First-principles data

r2SCAN predicts that FeCo2Sn3 [Pmma] has a r²SCAN fraction of the positive part of CTE(300 K) compensated by modes with γi < 0 of 0.00 % and a fully quasi-harmonic mean linear thermal expansivity at T = 300 K computed with r2SCAN of 17.2 ppm/°C.
r2SCAN gives 3R-Y2Ni7 a r²SCAN fraction of the positive part of CTE(300 K) compensated by modes with γi < 0 of 0.00 % and a fully quasi-harmonic mean linear thermal expansivity at T = 300 K computed with r2SCAN of 11.6 ppm/°C.
r2SCAN gives K3OI [Pm-3m] a r²SCAN fraction of the positive part of CTE(300 K) compensated by modes with γi < 0 of 0.00 %.
r2SCAN gives ScNi3Si2 [#12] a r²SCAN fraction of the positive part of CTE(300 K) compensated by modes with γi < 0 of 0.00 % and a fully quasi-harmonic mean linear thermal expansivity at T = 300 K computed with r2SCAN of 10.1 ppm/°C.
r2SCAN+rVV10 predicts that SiSeS [P21/c] has a r²SCAN fraction of the positive part of CTE(300 K) compensated by modes with γi < 0 of 0.00 %.
r2SCAN predicts that ScNi2 [Fd-3m] has a r²SCAN fraction of the positive part of CTE(300 K) compensated by modes with γi < 0 of 0.00 % and a fully quasi-harmonic mean linear thermal expansivity at T = 300 K computed with r2SCAN of 11.6 ppm/°C.
r2SCAN predicts that Y2ZrN3 [#139] has a r²SCAN fraction of the positive part of CTE(300 K) compensated by modes with γi < 0 of 0.00 %, a fully quasi-harmonic mean linear thermal expansivity at T = 300 K computed with r2SCAN of 8.4 ppm/°C and a thermal pressure slope ΔPth/ΔT from 300 to 1000 K (r2SCAN) of 5.14 MPa/K.
r2SCAN predicts that TaB [Cmcm] has a r²SCAN fraction of the positive part of CTE(300 K) compensated by modes with γi < 0 of 0.00 % and a fully quasi-harmonic mean linear thermal expansivity at T = 300 K computed with r2SCAN of 5.0 ppm/°C.